Calculated properties

At the PBEsol level, Rh3Cu4Ni (space group Cmmm) shows a ρ_calc of 10.56 g/cm³, an average distance from each atom to its closest neighbor of 2.562 angstrom, a unit cell dimension a of 7.301 angstrom, a cell parameter along the b axis of 7.360 angstrom, a lattice parameter c of 3.637 angstrom and an average distance d_avg from Ni to the 12 nearest atoms of 2.571 angstrom.

Measurements on Mg2GeO4 (olivine, Pnma) find a density of 4.04 g/cm³. According to HSE06, magnesium orthogermanate (Mg2GeO4) (space group #164) has a ρ_calc of 3.991 g/cm³, an average distance from each atom to its closest neighbor of 1.847 angstrom, a unit cell dimension a of 6.003 angstrom, a lattice parameter c of 4.939 angstrom and an average distance d_avg from Ge to the 4 nearest atoms of 1.762 angstrom.

According to HSE06, Ba2PdPtS12 (space group #2) has a ρ_calc of 3.312 g/cm³, an average distance from each atom to its closest neighbor of 2.216 angstrom, a unit cell dimension a of 7.649 angstrom, a cell parameter along the b axis of 8.006 angstrom, a lattice parameter c of 8.688 angstrom and an average distance d_avg from Pt to the 4 nearest atoms of 2.340 angstrom.

At the PBEsol level, MnFeRhSi (space group #216) shows a ρ_calc of 8.541 g/cm³, an average distance from each atom to its closest neighbor of 2.481 angstrom, an average distance d_avg from Fe to the 8 nearest atoms of 2.481 angstrom and an average distance d_avg from Rh to the 8 nearest atoms of 2.481 angstrom.

At the PBEsol level, Cs2Fe4Sb3P (space group #38) shows a ρ_calc of 6.284 g/cm³, an average distance from each atom to its closest neighbor of 2.560 angstrom, a unit cell dimension a of 5.372 angstrom, a cell parameter along the b axis of 5.374 angstrom, a lattice parameter c of 16.21 angstrom and an average distance d_avg from P to the 4 nearest atoms of 2.186 angstrom.

According to HSE06, Al6PAs5 (space group R3) has a ρ_calc of 3.500 g/cm³, an average distance from each atom to its closest neighbor of 2.422 angstrom, a unit cell dimension a of 6.893 angstrom, a lattice parameter c of 19.63 angstrom and an average distance d_avg from Al to the 4 nearest atoms of 2.443 angstrom.

According to r2SCAN, Zr5Ta3Rh (space group Imm2) has a ρ_calc of 10.21 g/cm³, an average distance from each atom to its closest neighbor of 2.851 angstrom, a unit cell dimension a of 3.337 angstrom, a cell parameter along the b axis of 10.23 angstrom, a lattice parameter c of 10.50 angstrom and an average distance d_avg from Zr to the 14 nearest atoms of 3.178 angstrom.

According to r2SCAN, Zr4Ni8AlGaSb2 (space group #12) has a ρ_calc of 8.047 g/cm³, an average distance from each atom to its closest neighbor of 2.530 angstrom, a unit cell dimension a of 17.86 angstrom, a cell parameter along the b axis of 4.136 angstrom, a lattice parameter c of 7.166 angstrom and a conventional unit cell angle β of 113.7 °.

At the r2SCAN level, WS2O (space group #67) shows a ρ_calc of 4.579 g/cm³, an average distance from each atom to its closest neighbor of 2.058 angstrom, a unit cell dimension a of 7.242 angstrom, a cell parameter along the b axis of 9.134 angstrom, a lattice parameter c of 5.788 angstrom and a nearest-neighbor distance averaged over O atoms of 1.886 angstrom.

According to HSE06, CsRbH2Br2Cl2 (space group C2) has a ρ_calc of 2.901 g/cm³, an average distance from each atom to its closest neighbor of 2.073 angstrom, a unit cell dimension a of 11.54 angstrom, a cell parameter along the b axis of 7.702 angstrom, a lattice parameter c of 7.430 angstrom and a conventional unit cell angle β of 128.6 °.

According to r2SCAN, ZnPbS2 (space group P4/mmm) has a ρ_calc of 6.401 g/cm³, an average distance from each atom to its closest neighbor of 2.786 angstrom, an average distance d_avg from Pb to the 6 nearest atoms of 2.795 angstrom and an average distance d_avg from Zn to the 6 nearest atoms of 2.795 angstrom.

According to PBEsol, CaPtNiGe2 (space group #22) has a ρ_calc of 8.399 g/cm³, an average distance from each atom to its closest neighbor of 2.578 angstrom and an average distance d_avg from Ni to the 4 nearest atoms of 2.429 angstrom.